DFT results

Formula	Symmetry	Theory	Remark	Result
orthorhombic Mg2 O4 Pd1	Imma, No. 74	r²SCAN + SOC	The undoped crystal's own electrons and holes change the coefficient by 10 μV/K or more up to 10¹⁹ per cm³ at 900 K, and the second set's often at heavier doping and lower temperature too. Those values hang on the gap, and on giving electrons and holes the same relaxation time. r2SCAN usually makes a gap too narrow. HSE06 gives these bands a gap of 2.47 eV	intrinsic a-axis conductivity per unit relaxation time (σa/τ) at T = 600 K 0.00045 ×10¹⁸ per Ω m s; intrinsic a-axis conductivity per unit relaxation time (σa/τ) at T = 900 K 0.027 ×10¹⁸ per Ω m s; ratio of b-axis electrical conductivity to relaxation time at 600 K without doping 0.00035 ×10¹⁸ per Ω m s; ratio of b-axis electrical conductivity to relaxation time at 900 K without doping 0.020 ×10¹⁸ per Ω m s; intrinsic σ/τ along c at 600 K 0.00030 ×10¹⁸ per Ω m s; intrinsic σ/τ along c at 900 K 0.016 ×10¹⁸ per Ω m s
Al8C3N4	R-3m	HSE06 + SOC	-	σ/τ at zero doping and T = 300 K 47 ×10¹⁸ per Ω m s; σ/τ at zero doping and T = 600 K 47 ×10¹⁸ per Ω m s; σ/τ at zero doping and T = 900 K 48 ×10¹⁸ per Ω m s
tetragonal Ho1 Se2	P4/nmm, No. 129	r²SCAN + SOC	The undoped crystal's own electrons and holes change the coefficient by 10 μV/K or more up to 10²⁰ per cm³ at 300 K, up to 10²¹ at 600 K and up to 10²¹ at 900 K, and the second set's often at heavier doping and lower temperature too. Those values hang on the overlap, and on giving electrons and holes the same relaxation time. r2SCAN can close a real gap	intrinsic a-axis conductivity per unit relaxation time (σa/τ) at room temperature 890 ×10¹⁸ per Ω m s; intrinsic a-axis conductivity per unit relaxation time (σa/τ) at T = 600 K 890 ×10¹⁸ per Ω m s; intrinsic a-axis conductivity per unit relaxation time (σa/τ) at T = 900 K 890 ×10¹⁸ per Ω m s; intrinsic σ/τ along c at room temperature 2.5 ×10¹⁸ per Ω m s; intrinsic σ/τ along c at 600 K 2.6 ×10¹⁸ per Ω m s; intrinsic σ/τ along c at 900 K 2.8 ×10¹⁸ per Ω m s
SnAs4Se7	P-3m1	HSE06 + SOC	-	intrinsic a-axis conductivity per unit relaxation time (σa/τ) at room temperature 0.0014 ×10¹⁸ per Ω m s; intrinsic a-axis conductivity per unit relaxation time (σa/τ) at T = 600 K 0.16 ×10¹⁸ per Ω m s; intrinsic a-axis conductivity per unit relaxation time (σa/τ) at T = 900 K 0.86 ×10¹⁸ per Ω m s
rhombohedral Se2 Tb1 Tl1	R-3m, No. 166	hybrid DFT (HSE06)	-	intrinsic a-axis conductivity per unit relaxation time (σa/τ) at T = 900 K 0.00022 ×10¹⁸ per Ω m s; intrinsic σ/τ along c at 900 K 0.00032 ×10¹⁸ per Ω m s
monoclinic In1 Sb1 Se4	P2/m, No. 10	r²SCAN + SOC	The undoped crystal's own electrons and holes change the coefficient by 10 μV/K or more up to 10²⁰ per cm³ at 300 K, up to 10²¹ at 600 K and up to 10²¹ at 900 K, and the second set's often at heavier doping and lower temperature too. Those values, of which some even have their sign reversed, hang on the overlap, and on giving electrons and holes the same relaxation time. r2SCAN can close a real gap. HSE06 gives these bands a gap of 0.11 eV	σ/τ at zero doping and T = 300 K 14 ×10¹⁸ per Ω m s; σ/τ at zero doping and T = 600 K 17 ×10¹⁸ per Ω m s; σ/τ at zero doping and T = 900 K 21 ×10¹⁸ per Ω m s
orthorhombic In4 Se3	Pnnm, No. 58	r²SCAN + SOC	The undoped crystal's own electrons and holes change the coefficient by 10 μV/K or more up to 10¹⁸ per cm³ at 600 K and up to 10¹⁹ at 900 K, and the second set's often at heavier doping and lower temperature too. Those values, of which some even have their sign reversed, hang on the gap, and on giving electrons and holes the same relaxation time. r2SCAN usually makes a gap too narrow. HSE06 gives these bands a gap of 0.59 eV	intrinsic a-axis conductivity per unit relaxation time (σa/τ) at room temperature 0.00032 ×10¹⁸ per Ω m s; intrinsic a-axis conductivity per unit relaxation time (σa/τ) at T = 600 K 0.045 ×10¹⁸ per Ω m s; intrinsic a-axis conductivity per unit relaxation time (σa/τ) at T = 900 K 0.32 ×10¹⁸ per Ω m s; ratio of b-axis electrical conductivity to relaxation time at room temperature without doping 0.00061 ×10¹⁸ per Ω m s; ratio of b-axis electrical conductivity to relaxation time at 600 K without doping 0.078 ×10¹⁸ per Ω m s; ratio of b-axis electrical conductivity to relaxation time at 900 K without doping 0.50 ×10¹⁸ per Ω m s
monoclinic O8 Pt3 Sr2	C2/m, No. 12	r²SCAN + SOC	The undoped crystal's own electrons and holes change the coefficient by 10 μV/K or more up to 10¹⁸ per cm³ at 900 K, and the second set's often at heavier doping and lower temperature too. Those values hang on the gap, and on giving electrons and holes the same relaxation time. r2SCAN usually makes a gap too narrow. HSE06 gives these bands a gap of 2.90 eV	largest principal value of the undoped σ/τ tensor at 900 K 0.0013 ×10¹⁸ per Ω m s; second-largest eigenvalue of the σ/τ tensor at zero doping and 900 K 0.0011 ×10¹⁸ per Ω m s; undoped electrical conductivity over relaxation time along the third principal axis at 900 K 0.00065 ×10¹⁸ per Ω m s